DFT results

Compound, Space group, System, Functional, Remark, Result
hexagonal La2O3, No. 164, "N_i migration, path: the lowest for long-range travel within one plane, charge -3", PBEsol, not checked against measurements, migration barrier 1.29 eV; migration volume (positive if pressure raises the barrier) 20.5 Å³; slope of the migration barrier with tensile biaxial strain in the (001) plane 102 meV/%; slope of the migration barrier with tensile strain under uniaxial stress along [100] (minimum over orientations) -36 meV/%; slope of the migration barrier with tensile strain under uniaxial stress along [100] (maximum over orientations) 66 meV/%
Si-Si bond cleavage in Si(OH)3-SiH3 (a cluster model of silicon) by HCl in aqueous solution, -, "3 more waters included explicitly, 1 mol dm⁻³ etchant with its components already associated, proceeds directly with no adduct", ωB97M-V/SMD//B3LYP-D4, this method missed its lab check, "Gibbs energy barrier at 25 °C (largest rise from the reactants or any minimum reached first) 120.7 kJ/mol; log10 of the Eyring rate per bond in s⁻¹ (25 °C, 1 mol/L of preassociated etchant) -8.3"
gaseous [Ag(OH)]2, -, -, PBE0-D3(BJ), -, Ag-O distance (centre to ligand) 2.217 Å; intrinsic atomic orbital charge on the central Ag 0.68 e; Bader charge on the central Ag 0.62 e; distance between the two central atoms 2.846 Å
InGaZnO4 (amorphous), -, "O atom (bonded to 2 In, 1 Ga and 1 Zn; 3.22 Å from the defect) at interstitial H (charge -1; as H on metal; nearest metals Zn at 1.7 Å, In at 2.1 Å, Zn at 2.9 Å, Ga at 3.0 Å and In at 3.2 Å)", r2SCAN, such values missed their lab check; a learned potential made the glass; usually not the lowest form at this charge; includes a lasting rearrangement of the glass, quadrupole coupling C_Q of ¹⁷O -2.18 MHz; field-gradient asymmetry η 0.13
cyclo[CH2CH2CH2CH2CH2CH2CHCH] adsorbed on Ir(211), -, -, optB88-vdW//rev-vdW-DF2, the same calculation in rev-vdW-DF2 missed its lab check on binding energies, harmonic free energy of adsorption at 10 Pa (200 °C) -0.98 eV; harmonic free energy of adsorption at 10 Pa (300 °C) -0.69 eV; harmonic free energy of adsorption at 10 Pa (400 °C) -0.41 eV
Pca2_1 ZrO2 (100) slab in vacuum (6 cation layers), -, "P ∥ c, 2 × (O → NH) per face, 26 Å² cell", HSE06 on r2SCAN+rVV10 geometries, not checked against measurements; sensitive to the arrangement of H, "magnitude of the difference between its faces' vacuum levels 0.00 eV; change in ionisation energy from the bare film (from the bulk band edge, mean of both faces) -1.96 eV"
cleavage by aqueous OH⁻ of the P–O bond in the PSG cluster model PO(OH)2-OSi(OH)3, -, "direct reaction in 1 M etchant without forming an adduct, 3 extra explicit solvent waters", ωB97M-V/C-PCM//B3LYP-D4, this method missed its lab check; the change with temperature is unreliable, "log10 of the Eyring rate per bond in s⁻¹ (80 °C, 1 mol/L of etchant) -6.0"
amorphous HfO2 film surface with an areal OH density of 6.7/nm², -, "reaction O-H* + Hf(NMe2)4 → O-Hf(NMe2)3* + HNMe2 (Hf(NMe2)4 = tetrakis(dimethylamido)hafnium) at a full inhibitor layer of methanesulfonic acid (bound by MeSO3H + OH* → CH3SO3* + H2O; 4.2 per nm²), less one molecule per cell,, A = 1.19 nm² per cell", r2SCAN+rVV10, not checked against measurements; an unconfirmed saddle; one patch of a glass that a learned potential made; the reference layer relaxed to a lower form, "transition-state energy (relative to the separated reactants) -0.60 eV; activation barrier (from the adsorbed state) 0.30 eV; shift of the transition-state energy by the inhibitor (inhibited less uninhibited surface, each at its best site) 1.46 eV"
chlorine-covered silicon (001)-2×1 surface with a single subsurface germanium atom immediately under the reacting site, -, "reaction H(g) + Cl* → HCl(g) (abstraction by a radical) at a surface Si atom, A = 2.36 nm² per surface cell", r2SCAN+rVV10, not checked against measurements, "adsorption energy before reaction (negative if bound) -0.05 eV; reaction energy (from the separated reactants to the separated products) -0.35 eV; reaction energy (from the separated reactants to the adsorbed products, before desorption) -0.55 eV; desorption energy of the gaseous product 0.19 eV"
reaction Mo((CH3)3CN)* + O* → Mo(CH3C(CH2)(CH3)N)* + OH* on Mo(110), -, -, optB88-vdW//rev-vdW-DF2, "the same calculation in rev-vdW-DF2 missed its lab check; a bond is so stretched that an adsorbate may be little more than its pieces; a ligand is bound by another atom than usual; the barrier may be far too high, as the path may not begin at the reactant's lowest pose", activation barrier from the separately adsorbed reactants 1.97 eV
bare Ru(0001), -, "C atom (bonded to 3 H and C) of intact adsorbed Si(nPr)Cl3, coverage 0.99 per nm²", PBEsol ΔSCF on r2SCAN+rVV10 geometries, "its lab check passed, but had no case like this; at best metastable, as a reacted form is lower", "core-level C 1s binding energy (from the Fermi level, calibrated to one measured line) 284.39 eV"
α-cristobalite SiO2(101) with 4.9 single silanols per nm², -, "band of the rock of SiH3 bonded to O (2 modes per cell) at the reacting site after the step Hf-O-H* + SiH3(NiPr2) → Hf-O-SiH3* + HNiPr2 (earlier: HfCl4 binds at O-H and loses Cl as HCl, then H2O replaces the grafted group's Cl with OH, releasing HCl (three times)), 1.6 nm² cell", r2SCAN+rVV10, not checked against measurements; the product may have lower forms, "infrared intensity (per cell, field normal to the surface) 27 km/mol"